Simulation summary

| Crystal | System | Theory | Remark | Result |
|---|---|---|---|---|
| reaction MoCp(CO)2(NO)* → MoCp(CO)(NO)* + CO* on Mo(110) precovered with 1.7 (Cp) per nm² | surface cell area 1.75 nm² | rev-vdW-DF2 | - | Mo-C distance in the transition state (breaking bond) 2.62 Å; magnitude of the transition state's imaginary frequency (rigid slab) 48 cm-1; net Bader charge on the adsorbate in the transition state -2.86 e; zero-point correction to the forward barrier -0.02 eV |
| reaction Mo(cyclo[CCHCHCHCH])* → Mo* + cyclo[CCHCHCHCH]* on Si-terminated tetragonal MoSi2(112) | - | rev-vdW-DF2 | - | Mo-C distance in the transition state (breaking bond) 3.40 Å; magnitude of the transition state's imaginary frequency (rigid slab) 55 cm-1; net Bader charge on the adsorbate in the transition state -0.95 e; zero-point correction to the forward barrier -0.08 eV |
| reaction MoH2Cp2* + H* → MoH2(Cp)* + CpH* on Si-terminated Mo3Si(110) | - | rev-vdW-DF2 | the saddle is only one stage's, and another may be higher; DFT didn't follow the whole path | Mo-C distance in the transition state (breaking bond) 2.28 Å; C-H distance in the transition state (forming bond) 1.84 Å; magnitude of the transition state's imaginary frequency (rigid slab) 804 cm-1; net Bader charge on the adsorbate in the transition state -0.99 e; zero-point correction to the forward barrier -0.13 eV |
| reaction Mo(NH2)Cp2* → Mo(NH2)(Cp)* + (Cp)* on Mo/N-terminated β-Mo2N(001) | - | rev-vdW-DF2 | - | Mo-C distance in the transition state (breaking bond) 2.61 Å; magnitude of the transition state's imaginary frequency (rigid slab) 103 cm-1; net Bader charge on the adsorbate in the transition state -1.07 e; zero-point correction to the forward barrier -0.06 eV |